First-principles data

Zn3SnTe4 (space group I-42m) by PBEsol0 => computed lowest direct band-gap energy E_dir 2.193 eV
CdZn4S4Se (space group I-4m2) by DD-r2SCANH => computed lowest direct band-gap energy E_dir 3.221 eV
α-BiFeO3 by AM05 => computed lowest direct band-gap energy E_dir 0.863 eV
KScIn2Br6 (space group R3) by HISS+SOC => computed lowest direct band-gap energy E_dir 4.059 eV